DFT results

With HSE06-D3(BJ)//r²SCAN+rVV10 with a ωB97M-V cluster correction, we obtain for the etch step (*N)3Si(NH2) + HF(g) → (*N)2SiF(NH2) + *NH (HF breaking the Si-N back bond, with a neighbouring group of the surface as the proton's relay) on (101̄0) surface of β-Si₃N₄ terminated by NH₂ (4.5 nm⁻²) and NH (4.5 nm⁻²) (1.32 nm² slab model) (remark: not checked against measurements) a pre-reaction adsorption energy (negative = favorable) of -0.76 eV and an energy of reaction (infinitely separated reactants to product) of -0.38 eV.
Calculations on the reaction O-H* + HfCp(NMe2)3 → O-Hf(C5H5)(NMe2)2* + HNMe2 (HfCp(NMe2)3 = (cyclopentadienyl)tris(dimethylamido)hafnium) at a full inhibitor layer of methanesulfonic acid (bound by MeSO3H + OH* → CH3SO3* + H2O; 3.4 per nm²), less one molecule per cell, on amorphous SiO₂ surface with an OH density of 4.1 nm⁻² (slab cell with a surface area of 1.45 nm²) with rev-vdW-DF2//r²SCAN+rVV10 (remark: not checked against measurements; one patch of a glass that a learned potential made; the slab has a lower form) yield an overall reaction energy, separated reactants to separated products of -0.39 eV.
Calculations on the band of the Si-H stretch of SiH bonded to three Si (5 modes per cell) at the reacting site before the step Si-H* + Hf(NEtMe)4 → Si-Hf(NEtMe)3* + HNEtMe on Si(111) with a full monolayer of H in on-top sites (A_cell = 1.2 nm²) with r²SCAN+rVV10 yield an intensity-weighted band centre (harmonic) of 2149 1/cm, an anharmonicity-corrected wavenumber (Morse model) of 2068 1/cm and a harmonic frequency with H replaced by D of 1546 1/cm.
Calculations on the reaction RuCp(CO)2* → RuCp(CO)* + CO* on Ru(0001) with RPBE//rev-vdW-DF2 (remark: this method puts whole depositions too far uphill) yield a ΔrE for separately adsorbed species of -0.36 eV.